DFT (PBEsol) predicts that a S dopant on an O site (S_O) (5-fold site) in monoclinic Ba₂YZrO₆ (#12) (substituted fraction x = 1/18) has a ΔE_sub of 2.73 eV.

MACE-MPA-0 (machine-learned potential) predicts that In substituting for Y in LaYSeS (R3m) (1 in 7) has a ΔE_sub of 2.91 eV.